DFT results

HSE predicts that the point defect Ga$_{Cd}$ (site 2 of 3) in ordered Mg$_{0.25}$Cd$_{0.75}$Te [#8] (substitution level 1/12) (remark: doubtful) has a computed widest gap near the Fermi level of 0.961 eV, a net spin moment of the cell of 0.500 μB and a largest spin moment on one atom of 0.130 μB.
r²SCAN gives AgCl$_{7}$Cs$_{2}$ [#139] an electron effective mass of 0.56 electron masses.
HSE predicts that the point defect Zr$_{V}$ (next to 8 Ni and 4 V) in Ni$_{5}$V$_{3}$ [#55] (substitution level 1/12) has a density of states within about 0.4 eV of the Fermi level of 0.614 states/eV per atom.
HSE predicts that InSbF6 [C2/m] has a computed widest gap near the Fermi level of 4.130 eV and a computed gap between filled and empty levels of 4.130 eV.
GGA-PBEsol predicts that Se substituting for As (next to 1 Al and 3 In) in In2Al3As2Sb3 [Cm] (1 in 6) has a substitution energy of 0.06 eV.
r²SCAN gives the neutral point defect Mn$_{Rh}$ in MgMnRh$_{2}$ [#123] (32-atom simulation cell) a density of states within about 0.4 eV of the Fermi level of 0.566 states/eV per atom, a spin polarisation near the Fermi level of 5.12 %, a net spin moment of the cell of 4.611 μB and a largest spin moment on one atom of 4.083 μB.
PBEsol+DMFT gives CoTa$_{5}$ [#10] a largest lasting moment of a d shell in the paramagnet of 0.517 μB, a largest instantaneous moment of a d shell of 1.552 μB and a mass enhancement of the quasiparticles of 1.435.
GGA-PBEsol predicts that a neutral Zn vacancy in TiNi6Zn [P4/mmm] (32-atom cell) has a density of states within about 0.4 eV of the Fermi level of 1.001 states/eV per atom, a spin polarisation near the Fermi level of -27.50 %, a net spin moment of the cell of 5.669 μB and a largest spin moment on one atom of 0.325 μB.
GGA-PBEsol gives the point defect Cd$_{Sn}$ in In$_{6}$Sn [#148] (substitution level 1/5) (remark: doubtful) a substitution energy of 0.07 eV.
HSE gives Ca$_{4}$LaSe$_{5}$(110) surface [#139] (8.9 Å thick) (remark: doubtful: it includes the strain energy of another functional's geometry) a surface energy of 0.42 J/m².
When Ta2Al (P42/mnm) is measured, the formation enthalpy is -0.118 eV/atom (298 K, Knudsen effusion mass spectrometry). r²SCAN predicts that Ta2Al [I4/mcm] has a formation energy of -0.20 eV per atom.
GGA-PBEsol predicts that a neutral Ti vacancy in SrTiO3 [R-3c] (40-atom cell) (remark: doubtful: the moment doesn't fit the electron count, so bands are partly filled on this k-mesh) has a net spin moment of the cell of 3.333 μB and a largest spin moment on one atom of 0.389 μB.
r²SCAN gives the (100) surface of RbMgMnCl6 [C2] (13.0 Å film) a magnetic moment of 0.44 μB per atom.
HSE predicts that Mg$_{5}$NiPd$_{4}$ [#123] has a computed band gap of 0.00 eV.
GGA-PBEsol predicts that Co$_{2}$Ni$_{8}$Pt(100) surface [#12] (6.1 Å thick) has a magnetic moment of 0.89 μB per atom.
TASK gives AsCdK [#129] a computed smallest direct gap of 1.387 eV.
LDA gives the neutral point defect Vac$_{Sb}$ (next to 1 Al and 3 In) in Al$_{2}$As$_{2}$InSb [#156] (48-atom simulation cell) a computed gap between filled and empty levels of 0.000 eV.
GGA-PBEsol predicts that the (001) surface of CoS2 [Pa-3] (10.8 Å film) has a work function of 4.84 eV.
LDA predicts that VMo4GeSi2 [C2/c] has a density of states within about 0.4 eV of the Fermi level of 0.588 states/eV per atom.
GW (G0W0@HSE06) predicts that the neutral point defect Sb$_{Ga}$ (site 2 of 4) in AlAsGa$_{4}$Sb$_{4}$ [#8] (30-atom simulation cell) (remark: doubtful: the k-points may have missed a band edge, or a crossing of bands) has a computed widest gap near the Fermi level of 0.508 eV and a computed gap between filled and empty levels of 0.508 eV.
HSE predicts that the neutral point defect Vac$_{Cs}$ in CsI$_{4}$In$_{2}$K [#10] (32-atom simulation cell) has a mean outward shift of the defect site's first shell of neighbours of -0.024 Å and a largest shift of a host atom of 0.376 Å.
r²SCAN gives Sn substituting for Ni in L12 Ni3Fe [Pm-3m] (1 in 24) a lattice constant a of 3.547 Å, a mean distance from the doped site to its 12 nearest neighbours of 2.595 Å and a change in volume per atom of 2.880 %.
r²SCAN gives the point defect Co$_{Fe}$ in FeRh$_{4}$ [#139] (substitution level 1/5) (remark: not the ground state) a density of states within about 0.4 eV of the Fermi level of 1.153 states/eV per atom, a spin polarisation near the Fermi level of 0.15 %, a net spin moment of the cell of 18.23 μB and a largest spin moment on one atom of 3.300 μB.
GGA-PBEsol gives the neutral point defect Vac$_{Ge}$ in ordered Sn$_{0.5}$Ge$_{0.25}$Si$_{0.25}$ [#164] (32-atom simulation cell) a density of states within about 0.4 eV of the Fermi level of 0.286 states/eV per atom.